Calculated properties

Formula & Space group & Case & Functional & Remark & Result \\
\hline
ThCu₄Zn intermetallic & F4̄3m, No. 216 & (111)-oriented surface & RPBE & - & carbon adsorption energy calculated with the RPBE functional 2.98 eV \\
(110)-oriented L21 ZnNi₂Ge surface & - & slab: large & RPBE & relaxed again to a volume 8% larger than its try's & carbon adsorption energy calculated with the RPBE functional 2.99 eV; E_ads of CH₃ (RPBE) 1.25 eV; E_ads(C) − E_ads(CH₃) (RPBE) 1.74 eV \\
MgAl2SiN4 & Pmn21 & - & RPBE & - & carbon adsorption energy calculated with the RPBE functional 4.31 eV \\
(010)-oriented Ti₄HfScZn₁₂O₇N₁₁ surface & Pc, No. 7 & - & RPBE & - & carbon adsorption energy calculated with the RPBE functional 3.87 eV \\
Ti₂Pd₂In intermetallic & P4/mbm, No. 127 & (201)-oriented surface & RPBE & - & carbon adsorption energy calculated with the RPBE functional 1.80 eV \\
double perovskite TiMgLa₂O₆ & - & - & RPBE & - & carbon adsorption energy calculated with the RPBE functional 5.05 eV \\
MnCoNiSi & F-43m & (110) surface, slab: large & RPBE & - & carbon adsorption energy calculated with the RPBE functional 1.83 eV; oxygen adsorption energy calculated with the RPBE functional -0.24 eV; difference in energy of adsorption (C minus O) at the GGA-RPBE level 2.07 eV \\
neodymium iridium boride NdIr₄B₄ & P4₂/n, No. 86 & (100)-oriented surface & RPBE & - & carbon adsorption energy calculated with the RPBE functional 2.52 eV \\
calcium scandium oxide CaSc₂O₄ & Cmcm, No. 63 & (130)-oriented surface & RPBE & - & carbon adsorption energy calculated with the RPBE functional 5.21 eV \\
Co₂GaAl intermetallic & Fm3̄m, No. 225 & (110)-oriented surface & RPBE & - & carbon adsorption energy calculated with the RPBE functional 1.82 eV \\
barium actinium oxide BaAc₂O₄ & R3̄m, No. 166 & (011̄5)-oriented surface & RPBE & - & carbon adsorption energy calculated with the RPBE functional 4.28 eV \\
samarium palladium germanide SmPd₆Ge₄ & P6̄m2, No. 187 & (202̄1)-oriented surface & RPBE & - & carbon adsorption energy calculated with the RPBE functional 3.02 eV; E_ads of CH₃ (RPBE) 0.44 eV; E_ads(C) − E_ads(CH₃) (RPBE) 2.59 eV \\